{"formula": "zinc-blende AlP", "sg": "F-43m, No. 216", "case": "Cu_{Al} defect, charge -2, no free-carrier scattering, 1e20 defects/cm³", "xc": "r²SCAN + T-matrix and Boltzmann transport", "remark": "this method missed its lab check on dopants that give free carriers; the defect's scattering is probably a little low", "lattice thermal conductivity at 300 K (with only the defect's force-constant change) [W/(m K)]": 76.3}
{"formula": "β-Si₃N₄(0001) with 6.0 surface NH₂ and 6.0 surface NH species per square nanometre", "case": "reaction N-AlMe2* + NH3 → N-AlMe(NH2)* + CH4 (co-reactant's ligand exchange; following N-H* + AlMe3 → N-AlMe2* + CH4; the grafted Al is bonded to one N and two NH2 of the surface), 1.50 nm² cell", "xc": "ωB97M-V//r²SCAN+rVV10", "remark": "not checked against measurements", "adsorption energy before reaction (negative if bound) [eV]": -0.38, "reaction energy (from the separated reactants to the separated products) [eV]": -0.82, "reaction energy (from the separated reactants to the separated products, at the best site found) [eV]": -1.21, "reaction energy (from the separated reactants to the adsorbed products, before desorption) [eV]": -0.97, "desorption energy of the gaseous product [eV]": 0.15}
{"formula": "bare molybdenum(110)", "case": "reaction [C4H4N]* + MoCl5 → Cl* + [C4H4N]MoCl4* at a full inhibitor layer of pyrrole (bound by pyrrole → C4H4N* + ½ H2; 4.6 per nm²), 1.54 nm² cell, gas at 10 Pa", "xc": "transition-state theory on optB88-vdW//r²SCAN+rVV10", "remark": "not checked against measurements; an unconfirmed saddle; each molecule is taken to wait as the bound ion; the adsorbed precursor is ionized, so this holds only at about one per cell; the product can fall back, so it assumes a further step that takes 1 s; with estimated vibrations", "log10 of the net rate per site in s⁻¹, ignoring competing reactions (250 °C)": -7.0, "log10 of the net rate per site in s⁻¹, ignoring competing reactions (400 °C)": -5.7, "log10 of the net rate per site in s⁻¹, ignoring competing reactions (550 °C)": -5.8}
{"formula": "W", "sg": "Im-3m, No. 229", "case": "substitutional Sn on the W site at the 1/2⟨111⟩ screw dislocation, Burgers vector 1/2⟨111⟩, line along ⟨111⟩, one defect per 8.2 Å of line", "xc": "GGA-PBEsol", "distance from Sn to its nearest atom (in the bulk) [Å]": 2.79, "Löwdin charge of Sn (in the bulk) [e]": -0.28}
{"formula": "single Au atom on free-standing monolayer 1H-MoSe₂ with one Se of the top layer substituted by O", "xc": "RPBE on r²SCAN+rVV10 geometries", "remark": "the same calculation in r2SCAN+rVV10 missed its lab check", "binding energy (at its deepest site, against the free atom, positive if bound) [eV]": 0.27, "energy relative to the free atom (at the transition state for passing through) [eV]": 3.90, "energy relative to an adatom on the pristine sheet (at its deepest site) [eV]": 0.05, "energy relative to an adatom on the pristine sheet (at the transition state for passing through) [eV]": 4.22}
{"formula": "gaseous Ru(allyl)", "case": "name: (allyl)ruthenium", "xc": "binary-encounter-Bethe (BEB) theory on Hartree-Fock orbitals with an ωB97M-V threshold", "remark": "not checked against measurements; Hartree-Fock's electronic state may differ from DFT's", "total electron-impact ionization cross section at 50 eV [Å²]": 14.4, "total electron-impact ionization cross section at 70 eV [Å²]": 14.9, "total electron-impact ionization cross section at 100 eV [Å²]": 14.4, "total electron-impact ionization cross section at 200 eV [Å²]": 11.4, "total electron-impact ionization cross section at 500 eV [Å²]": 6.72, "total electron-impact ionization cross section at 1000 eV [Å²]": 4.08}
{"formula": "fourth transition state in the aqueous cleavage of the Si-O bond of Si(OSiH3)F2-OSiH3 (a cluster model of SiO2) by H2F3⁻", "case": "3 further explicit waters, etchant at 1 mol/L, associative path; at this point: Si-O breaks", "xc": "B3LYP-D4/C-PCM", "Si-O distance (bond to the leaving group) [Å]": 2.802, "magnitude of the imaginary frequency [cm-1]": 40}
{"formula": "amorphous InGaO_x (In/Ga = 3/1)", "case": "In atom (bonded to 6 O; 3.47 Å from the defect) at interstitial H (charge -1; as H on metal; nearest metals Ga at 1.7 Å, In at 1.7 Å, Ga at 2.6 Å, In at 2.9 Å and In at 3.4 Å)", "xc": "LAK on r²SCAN geometries", "remark": "such values missed their lab check, which had only other elements; a learned potential made the glass; usually not the lowest form at this charge; includes a lasting rearrangement of the glass; the sign means little, as η is near 1", "quadrupole coupling C_Q of ¹¹⁵In [MHz]": 225}
{"formula": "wurtzite AlN with La on 16.7% of the cation sites", "case": "(0001) film at -3% biaxial strain, one quasi-random Al40La8N48 cell, uniform polarization reversal through the layered hexagonal structure", "xc": "r²SCAN+rVV10", "mean travel of the anions relative to the cations [Å]": 1.337, "effective charge of an anion over its travel [e]": -2.89}
{"formula": "α-quartz SiO₂(0001) with 9.7 geminal OH groups per nm²", "case": "etch step (*O)2Si(OH)2 + HF(g) + HF(g) → (*O)2SiF(OH) + HF(g) + H2O(g) (HF replacing OH, with a second HF as the proton's relay), 1.44 nm² cell", "xc": "transition-state theory on r²SCAN+rVV10", "remark": "this method missed its lab check on barriers; the products lie above the transition state", "log10 of the rate constant of crossing the barrier in s⁻¹ (from the adsorbed state, 25 °C)": 0.8, "log10 of the rate constant of crossing the barrier in s⁻¹ (from the adsorbed state, 250 °C)": 5.4, "log10 of the rate constant of crossing the barrier in s⁻¹ (from the adsorbed state, 600 °C)": 7.7}
{"formula": "a shorted capacitor of wurtzite ZnO (0001) between N-ended NbN(111) electrodes", "case": "8 cation planes thick, rock-salt NbN strained to fit the film, abrupt single-domain model, planes counted from the interface that the polarization points away from", "xc": "r²SCAN+rVV10", "remark": "not checked against measurements; an electrode reconstructed", "out-of-plane polar cation-anion offset in cation plane 7 [Å]": 0.63, "out-of-plane polar cation-anion offset in cation plane 8 [Å]": 0.65}
{"formula": "gas-phase reaction SiMe3(NCO) → SiMe3 + NCO", "xc": "ωB97M-V//PBE0-D3(BJ)", "remark": "not checked against measurements", "bond dissociation enthalpy at 298 K [kJ/mol]": 525.6, "Gibbs energy of reaction at 298 K and 1 bar [kJ/mol]": 478, "Gibbs energy of reaction at 500 K and 1 bar [kJ/mol]": 444, "Gibbs energy of reaction at 700 K and 1 bar [kJ/mol]": 410}
{"formula": "OH⁻ attack on a Si(OH)₃-OSiH₃ cluster representing SiO₂ with Si–O bond rupture in aqueous medium", "case": "4 further explicit waters, etchant at 1 mol/L, associative path", "xc": "ωB97M-V/SMD//B3LYP-D4", "remark": "this method missed its lab check", "Gibbs energy of the reactant complex relative to the separated reactants (25 °C) [kJ/mol]": -22.0, "Gibbs energy of the first transition state relative to the separated reactants (Si-O forms and H transfer, 25 °C) [kJ/mol]": 39.2, "Gibbs energy of the intermediate relative to the separated reactants (adduct, 25 °C) [kJ/mol]": 2.4, "Gibbs energy of the second transition state relative to the separated reactants (Si-O breaks, 25 °C) [kJ/mol]": 25.1, "Gibbs energy of the product complex relative to the separated reactants (25 °C) [kJ/mol]": -16.5}
{"formula": "single gas-phase pair of neutral K and Co atoms", "case": "lowest electronic state found, head-on collision, by centre-of-mass energy", "xc": "scalar-relativistic CCSD(T)", "remark": "not checked against measurements", "distance of closest approach (at 1 eV) [Å]": 1.966, "distance of closest approach (at 3 eV) [Å]": 1.717, "distance of closest approach (at 10 eV) [Å]": 1.412, "distance of closest approach (at 30 eV) [Å]": 1.165, "distance of closest approach (at 100 eV) [Å]": 0.900, "distance of closest approach (at 300 eV) [Å]": 0.693}
{"formula": "Σ3 [1-10] (11-1)/(-1-15) asymmetrical tilt grain boundary in bcc tantalum", "xc": "r²SCAN", "remark": "not checked against measurements", "work of separation to the crystal's plain, relaxed faces [J/m²]": 5.23, "work of cleaving the perfect crystal on the boundary's planes [J/m²]": 5.82}
{"formula": "dissociation equilibrium [Sr(NH₃)(H₂O)₈]²⁺ ⇄ H⁺ + [Sr(NH₃)(OH)(H₂O)₅]⁺ + 2 H₂O in aqueous medium", "xc": "r²SCAN-D4/SMD//B3LYP-D4 with 12 explicit outer waters", "remark": "the same calculation in ωB97M-V/SMD missed its lab check; the method's mean absolute error on like measurements is 2.6 log units", "pKa at 25 °C": 10.3}
{"formula": "cerium-doped ZrO₂, antipolar orthorhombic phase (Pbca), dopant concentration 6.25% of cation sites", "case": "clamped to the polar phase's (111) plane at +3% biaxial strain, in its own lowest orientation, one quasi-random Zr30Ce2O64 cell", "xc": "LDA", "remark": "not checked against measurements", "energy relative to the polar Pca21 film [meV per formula unit]": -0.9}
{"formula": "amorphous InGaZnO₄ generated with a cooling rate of 3 K/ps", "case": "In atom (neighbours O at 2.12, 2.13, 2.13, 2.16 and 2.23 Å; nearest metal Ga at 3.11 Å; 5.22 Å from the defect) at an O vacancy (charge +1; the missing O was bonded to 1 In, 1 Ga and 1 Zn; nearest metals In at 2.0 Å, Zn at 2.0 Å, Ga at 2.6 Å, Ga at 3.2 Å and In at 3.8 Å)", "xc": "r²SCAN", "remark": "not checked against measurements; a learned potential made the glass; it may ionize in a larger cell; this method's Ga and In couplings were 30 to 70% too small in two measured radicals; the isotropic part lacks core polarization; this form is never the stable one in HSE06", "isotropic ¹¹⁵In hyperfine coupling [MHz]": 102, "principal ¹¹⁵In hyperfine value (smallest in size) [MHz]": 102, "principal ¹¹⁵In hyperfine value (middle in size) [MHz]": 102, "principal ¹¹⁵In hyperfine value (largest in size) [MHz]": 104}
{"formula": "amorphous phase of In-Ga-Zn-O with 10:1:1 cation stoichiometry", "case": "O atom (bonded to 4 In; 3.14 Å from the defect) at an O vacancy holding two H (charge +2; as one H on metal and a hydroxyl; the missing O was bonded to 4 In; nearest metals In at 2.1 Å, In at 2.2 Å, In at 2.3 Å, In at 2.3 Å and In at 3.4 Å)", "xc": "r²SCAN", "remark": "not checked against measurements; a learned potential made the glass; without the cell's charged background, about 0.2 eV higher per unit of positive charge; with the core hole its sign may differ", "initial-state O 1s binding-energy shift (relative to its element's mean in the defect-free film) [eV]": 0.12, "initial-state O 1s binding-energy shift (relative to the same atom without the defect) [eV]": 0.09}
{"formula": "bare monoclinic HfO2(-111)", "case": "C atom (in C4H10N; bonded to 3 H and C; one of 3 alike) of reacted SiH2(NHtBu)2 (split into C4H12NSi (on Hf and O) and C4H10N (on Hf)), coverage 0.76 per nm²", "xc": "HSE06 ΔSCF on r²SCAN+rVV10 geometries", "remark": "not checked against measurements; other products may be lower", "core-level C 1s binding-energy shift (relative to C bonded to 3 H and C in gaseous SiH2(NHtBu)2) [eV]": -0.20}
{"formula": "zinc-blende SiGe", "sg": "F-43m", "case": "C on Si's site next to a vacancy of Si, an ordered alloy, charge -1, spin 1/2, about Cs symmetry, nucleus: Ge with 3 Si at 2.42 to 2.45 Å, 3.38 Å from the atom with the most spin", "xc": "HSE", "remark": "the ground state is unsure; may be spin-contaminated", "net spin on the atom (in its Voronoi cell) [electrons]": 0.130, "net s spin on the atom (in its PAW sphere) [electrons]": 0.039, "net p spin on the atom (in its PAW sphere) [electrons]": 0.043, "net d spin on the atom (in its PAW sphere) [electrons]": 0.002}
{"formula": "single gas-phase pair of neutral Al and Ge atoms", "case": "lowest electronic state found, spin-unrestricted", "xc": "scalar-relativistic r²SCAN", "net number of unpaired spins (0.5 Å apart)": 1, "net number of unpaired spins (0.6 Å apart)": 1, "net number of unpaired spins (0.7 Å apart)": 1, "net number of unpaired spins (0.8 Å apart)": 1, "net number of unpaired spins (0.9 Å apart)": 1, "net number of unpaired spins (1 Å apart)": 1}
{"formula": "uncovered (111) face of CoSi₂ with a terminal silicon–cobalt–silicon trilayer", "case": "O atom (bonded to C; O-C 1.14 Å) of intact adsorbed CoCp(CO)2, coverage 0.91 per nm²", "xc": "PBEsol ΔSCF on r²SCAN+rVV10 geometries", "remark": "not checked against measurements; partly dissociated, with a bond stretched by over 18%", "core-level O 1s binding-energy shift (relative to O bonded to C in gaseous CoCp(CO)2, after adding the adsorbate-free surface's work function) [eV]": -0.91}
{"formula": "NiAs2", "sg": "Pbca", "case": "r2SCAN structure, axes a < b < c", "xc": "LAK + Boltzmann transport with a constant mean free path", "remark": "the same calculation in r2SCAN missed its lab check", "apparent carrier density from the size of the mean Hall coefficient at 295 K [×10²² cm⁻³]": 4.05, "Hall mobility at 295 K per nm of mean free path [cm²/(V s)]": 0.220}